Simulation summary

Compound; Space group; System; Functional; Remark; Result
SiO2(101) (α-cristobalite, 4.9 single silanols/nm²); -; band of the antisymmetric deformation of CH3 bonded to N (8 modes per cell) at the reacting site before the step O-Hf(C5H5)(NMe2)2* → O-HfH(C5H5)(NMe2)* + MeN=CH2 (earlier: HfCp(NMe2)3 binds at O-H and loses NMe2 as HNMe2), supercell cross-section 1.6 nm²; r2SCAN+rVV10; such values missed their lab check in r2SCAN+rVV10; "ω_harm (intensity-weighted mean) 1482 cm^-1; vibrational wavenumber in the harmonic approximation with hydrogen exchanged for deuterium 1064 cm^-1"
the gas-phase reaction Al(EtCp)(CH3)2 → AlH(CH3)2 + cyclo[C(CHCH3)CHCHCHCH]; -; -; PBE0-D3(BJ); "the same calculation in ωB97M-V missed its lab check on main-group barriers; the saddle lies below the separated products; a bond opens before this saddle, over an unknown barrier"; "enthalpy barrier at 298 K for one step 163.3 kJ/mol; one-step entropy of activation (298 K, 1 bar) -12 J/(mol K)"
silicon oxycarbide (amorphous, 9 at% C, 0 at% H, model formula Si42C10O64); -; one Kr atom, transition-state structure in a ring of 12 Si, 1 C and 11 O atoms at the bottleneck of a single cell, with a closest contact of 2.90 Å (Kr–O), centered 2.78 Å from the nearest atom in the unperturbed amorphous network; r2SCAN+rVV10; the glass is a bond-switching model; "net charge on the Kr atom by Bader partitioning 0.02 e; maximum atomic displacement of the glass 0.14 Å; glass deformation energy E_def 0.05 eV"
*CH3CH → *CH3C + *H on the N/Ti-terminated TiN(100) facet; -; -; harmonic transition-state theory on RPBE//rev-vdW-DF2; -; "base-10 logarithm of the forward reaction rate constant in s⁻¹ at 200 °C 3.7; base-10 logarithm of the forward reaction rate constant in s⁻¹ at 300 °C 5.4; base-10 logarithm of the forward reaction rate constant in s⁻¹ at 400 °C 6.6; log10 of the backward rate constant in site⁻¹ s⁻¹ at 300 °C and unit coverages 10.1"
monoclinic hafnium oxide; P2_1/c, no. 14; substitutional C on the O site paired with a vacant O site, O site (4 × Hf, 2.14–2.25 Å), q = -2; r2SCAN meta-GGA; such values missed their lab check; "ΔEB(O 1s) w.r.t. perfect bulk (initial-state approx., 1 atom, 2.8 Å from defect center) -0.39 eV; O 1s binding energy shift from the defect-free crystal in the initial-state approximation, for one atom 2.9 Å from the defect centre (lower value of 2 site types at this distance) -0.70 eV; initial-state chemical shift of the oxygen 1s binding energy, referenced to the perfect lattice, for the atom with the higher value of 2 distinct kinds lying 2.9 Å from the centre of the defect -0.34 eV; O 1s binding energy shift from the defect-free crystal in the initial-state approximation, for one atom 3.0 Å from the defect centre (lower value of 2 site types at this distance) -0.48 eV; initial-state chemical shift of the oxygen 1s binding energy, referenced to the perfect lattice, for the atom with the higher value of 2 distinct kinds lying 3.0 Å from the centre of the defect -0.24 eV; ΔEB(O 1s) w.r.t. perfect bulk (initial-state approx., 1 atom, 3.1 Å from defect center) -0.51 eV"
SiH3(NiPr2) adsorbed on the hydroxylated (10-10) surface of wurtzite ZnO carrying 3.0 terminal OH, 3.0 bridging OH and 3.0 H2O per nm²; -; 0.75 intact molecules per nm²; r2SCAN+rVV10; at best metastable, as a reacted form is lower in r2SCAN+rVV10; "shortest O-H···N hydrogen bond length, from surface H to acceptor N 2.04 Å; maximum change in Si–N bond length upon adsorption 0.020 Å; maximum change in C–N bond length upon adsorption 0.014 Å"
BaAl2Ge2; I4/mmm; r2SCAN structure; HSE06 + Boltzmann transport with a constant mean free path; not checked against measurements; "orbital magnetoresistance with the field perpendicular to the current (three-axis average, field × mean free path = 100 T nm) 3.4 %; orbital magnetoresistance with the field perpendicular to the current (three-axis average, field × mean free path = 1000 T nm) 92 %; longitudinal orbital MR (three-axis average, field × mean free path = 100 T nm) 0.60 %; longitudinal orbital MR (three-axis average, field × mean free path = 1000 T nm) 8.6 %"
a-Si3N4 with an areal density of 4.3 per nm² for NH2 and 4.3 per nm² for NH; -; reaction N-H* + MoCl5 → N-MoCl4* + HCl, simulation cell cross-section 1.16 nm²; r2SCAN+rVV10; "not checked against measurements; its edge-sharing tetrahedra may be unusually reactive; one patch of a glass that a learned potential made; the adsorbed by-product has given its proton to another atom; the slab has a lower form"; "adsorbed-product state energy with respect to the isolated reactants -1.06 eV; E_des of the gaseous product 0.42 eV"
dissociation of BF(OH) into B(OH) and F in the gas phase; -; -; ωB97M-V//ωB97X-D3(BJ); not checked against measurements; 0 K bond dissociation energy 4.95 eV
low-density a-InGaZnO4 (ρ = 5.24 g/cm³); -; "Zn atom (bonded to 3 O; to 4 O without the defect; 2.66 Å from the defect) at an O vacancy (charge 0; the missing O was bonded to 1 In and 3 Zn; nearest metals Zn at 1.8 Å, In at 1.9 Å, Zn at 2.3 Å and Zn at 2.7 Å)"; r2SCAN meta-GGA; "not checked against measurements; a learned potential made the glass; with the core hole its sign may differ"; "initial-state Zn 1s core-level shift (CLS) from the mean Zn binding energy in the defect-free film 0.23 eV; ΔEB(Zn 1s, initial state) with respect to the same site in the defect-free cell 0.72 eV"
the reaction BHCl* → BCl* + H* on W(110); -; -; RPBE//rev-vdW-DF2; not checked against measurements; reaction energy with each species adsorbed separately -0.31 eV
CCH2CH2CCCHCHC* dissociation into CCH2CH2C* and CCHCHC* on O-precovered Ir(111) (5.8 O/nm²); -; cell cross-section 1.03 nm^2; harmonic transition-state theory on optB88-vdW//rev-vdW-DF2; "the same calculation in rev-vdW-DF2 missed its lab check on clean surfaces' barriers; the layer rearranges into a higher form than its reference, and a lower one may exist; the barrier may be too high, as the path starts above the reactants' lowest state"; "base-10 logarithm of the forward reaction rate constant in s⁻¹ at 200 °C -2.8; base-10 logarithm of the forward reaction rate constant in s⁻¹ at 300 °C 0.1; base-10 logarithm of the forward reaction rate constant in s⁻¹ at 400 °C 2.1"
diamond cubic Si; Fd-3m; Bi on Si's site next to C on Si's site, charge -1; r2SCAN meta-GGA; "such values missed their lab check; one k-point can split like atoms by about 0.3 eV; the frozen core may make Si's shifts 10 to 20% too large"; "initial-state chemical shift of the Si 2p binding energy with respect to the defect-free host, averaged over 2 atoms located 2.4 Å from the center of the defect 0.07 eV; ΔEB(Si 2p) w.r.t. perfect bulk (initial-state approx., 1 atom, 2.5 Å from defect center) 0.05 eV; initial-state Si 2p core-level binding energy shift relative to the pristine crystal, averaged over 2 atoms at 3.5 Å from the defect center (lower value of 2 inequivalent site types at that distance) -0.34 eV; initial-state chemical shift of the silicon 2p binding energy, referenced to the perfect lattice, for the atom with the higher value of 2 distinct kinds lying 3.5 Å from the centre of the defect -0.26 eV; ΔEB(Si 2p) w.r.t. perfect bulk (initial-state approx., 1 atom, 3.7 Å from defect center) -0.15 eV; initial-state chemical shift of the Si 2p binding energy with respect to the defect-free host, averaged over 4 atoms located 3.8 Å from the center of the defect -0.17 eV"
amorphous In-Ga-Zn oxide (In:Ga:Zn = 1:1:4); -; "H atom (of a hydroxyl; nearest O at 0.981 and 1.89 Å; its O has Ga at 1.90 Å (which has 4 O), Zn at 2.04 Å (4 O)) at interstitial H (charge +1; as a hydroxyl; nearest metals Ga at 2.4 Å, Zn at 2.6 Å, In at 2.6 Å, Ga at 3.1 Å and Ga at 3.5 Å)"; LAK on r2SCAN geometries; "such values missed their lab check, which had only other elements; a learned potential made the glass"; "²H quadrupole coupling C_Q (eQV_zz/h) 0.245 MHz; EFG asymmetry parameter η 0.04"
the gas-phase dissociation V(NMe2)2⁻ → V(NMe2) + NMe2⁻; -; -; ωB97M-V//ωB97X-D3(BJ); "not checked against measurements; a ground state's spin is unsure"; reaction energy for dissociation at 0 K 3.01 eV
amorphous Al2O3 with 7.2 OH/nm²; -; "reaction BuPO3H2 → O2P(OH)Bu* + H* (by O-H scission; BuPO3H2 = butylphosphonic acid), simulation cell cross-section 1.11 nm²"; rev-vdW-DF2//r2SCAN+rVV10; "r2SCAN+rVV10 missed its lab check on barriers; one patch of a glass that a learned potential made; other bonds change too; the slab has a lower form"; "transition-state energy relative to the adsorbed state 0.83 eV; transition-state level, with the zero of energy at the separated reactants -1.57 eV"
Al/Mo co-substituted anatase TiO2 with 2 Al and 1 Mo on the Ti sublattice per 16 f.u.; -; most stable configuration found, cell and ions fully relaxed, P-4m2 symmetry, ideal anatase axes (a ≤ b); DFT-LDA; not checked against measurements; "unit-cell edge length a 3.729 Å; b-axis lattice constant 3.729 Å; unit-cell dimension c 9.445 Å; formula unit volume Vfu 32.83 Å^3"
dissociation of adsorbed Mo(NH3)F4 into adsorbed Mo(NH2)F4 and H on Mo/N-terminated β-Mo2N(001); -; -; rev-vdW-DF2; this method missed its lab check; ETS − EIS, with the adsorbed reactant as initial state 1.03 eV
a bilayer of α-In2Se3 (fourfold side down) on α-In2Se3 (fourfold side up) in AcBbA AbBcA stacking; -; sites lettered from the bottom, anions in capitals; rev-vdW-DF2; "not checked against measurements; a layer's own planes slip at some shifts, so it may keep its form only by symmetry; sensitive to the choice of valence shells"; "E_rel w.r.t. AcBbA BcCaB stacking 93.11 meV per unit cell; interlayer gap Δz between the interfacial atomic planes 3.827 Å"
F on S's site beside a vacancy of S across the layer in free-standing monolayer 2H-MoS2; -; -; rev-vdW-DF2; -; thermodynamically stable charge state with the Fermi level at mid-gap 0.00 e
elementary step *HCl → *Cl + *H on the Al/Ni-terminated (110) surface of NiAl; -; -; r2SCAN+rVV10//rev-vdW-DF2; not checked against measurements; reaction energy with each species adsorbed separately -1.40 eV
gaseous RhI(CO)2; -; name: dicarbonyliodorhodium; ωB97M-V//ωB97X-D3(BJ); -; "E(cation//cation) − E(cation//neutral) -0.12 eV; change in anion energy upon geometry optimization from the neutral structure -0.45 eV"
CoSi2; Fm-3m; free-standing 0.46 nm diameter [110] nanowire, 5 atoms per repeat, as Co2Si3; PBEsol on rescaled r2SCAN geometries; this method missed its lab check on elements' work functions; electron work function 4.51 eV
thin-film Al0.67Sc0.33N(0001) capacitor (wurtzite phase, RuO2-terminated SrRuO3(001) electrodes, short-circuited); -; 8 cation planes thick, ordered alloy with zigzag chains of the rarer cation, cubic perovskite SrRuO3 strained to fit the film, single domain; r2SCAN+rVV10; "not checked against measurements; the electrode is strained by up to 6.2%; an electrode reconstructed; an interface reacted"; εzz at the film center (relative to bulk at the same in-plane lattice) -1.0 %
acid attack by H3O⁺ on the H-rich nitride or polysilazane model cluster SiH3-NHSiH3 in water with hydrolysis of the Si–N bond; -; microsolvated by 3 extra waters, 1 mol/L etchant, associative route, not the most favorable path found; ωB97M-V/C-PCM//B3LYP-D4; "this method missed its lab check; rough, as a constrained structure stands in for a saddle; ωB97M-V's Si-N barriers are far below those from measured etch rates"; activation free energy at 25 °C (largest rise from the reactants or any earlier minimum) 31.8 kJ/mol
the reaction SiH(CH3)3* → Si(CH3)3* + H* on Mo(110); -; -; harmonic transition-state theory on r2SCAN+rVV10//rev-vdW-DF2; "the same calculation in rev-vdW-DF2 missed its lab check on barriers; the path may rise further; it probably has a faster way to split; only an estimate, as no saddle converged"; "base-10 logarithm of the forward reaction rate constant in s⁻¹ at 200 °C 10.0; base-10 logarithm of the forward reaction rate constant in s⁻¹ at 300 °C 10.2; base-10 logarithm of the forward reaction rate constant in s⁻¹ at 400 °C 10.4; log10 of the backward rate constant in site⁻¹ s⁻¹ at 300 °C and unit coverages -2.8; log10 of the reaction probability per incident gas molecule at 300 °C -0.9"
the aqueous equilibrium [Pb(H2O)6]²⁺ + Cl⁻ ⇌ [PbCl(H2O)3]⁺ + 3 H2O; -; -; ωB97M-V/C-PCM//B3LYP-D4 with no outer waters; the same calculation in ωB97M-V/SMD missed its lab check; log10 of the stability constant at 25 °C 8.1
the gas-phase dissociative ionization e⁻ + Rh(hfac)(C2H4)2 → Rh(hfac)(C2H4)⁺ + C2H4 + 2 e⁻; -; hfac: hexafluoroacetylacetonato; B2GP-PLYP-D3(BJ)//ωB97X-D3(BJ); not checked against measurements; 0 K thermochemical threshold energy 10.08 eV
rutile TiO2 with 2 Sc for Ti and 1 O vacancy in 8 formula units; -; lowest arrangement found, (101) film clamped to the lattice of IrO2, space group P1, the ideal rutile cell's axes; DFT-LDA; "not checked against measurements; undoped rutile TiO2 comes out much too soft; includes local shifts around the defects"; "average polar shift of Ti in the a direction 0.044 Å; average Ti polar off-centering along b 0.042 Å; mean Ti polar displacement along the c axis 0.000 Å; ionic polarisation using formal charges 6.0 μC cm⁻²"
the gas-phase protolysis MoF6 + (CH3)3CNH2 → Mo((CH3)3CNH)F5 + HF; -; -; PW6B95-D3(BJ)//ωB97X-D3(BJ); the same calculation in ωB97M-V missed its lab check on activation energies; activation enthalpy at 298 K relative to the separated reactants on the singlet surface 56.5 kJ/mol
Hf0.5Zr0.5O2 in the monoclinic P21/c phase with cation-site fractions of 3.12% La and 3.12% Ga and a compensating O-site vacancy fraction of 1.56%; -; fully relaxed, single Hf15Zr15LaGaO63 SQS; DFT (PBEsol); -; "tr(ε^S)/3 (static, relative) 20.1; lowest eigenvalue of the clamped static dielectric tensor 17.0; intermediate principal clamped static permittivity ε^S 21.1; largest principal static dielectric constant at fixed strain 22.3"
Cu (111), bare; -; dicarbonyl(methylcyclopentadienyl)(nitrosyl)molybdenum adsorbed, surface cell area 0.88 nm², p = 10 Pa; transition-state theory on rev-vdW-DF2//r2SCAN+rVV10; this method missed its lab check on desorption; base-10 logarithm of the equilibrium fractional coverage of the intact adsorbate at 250 °C, without reactions -7.6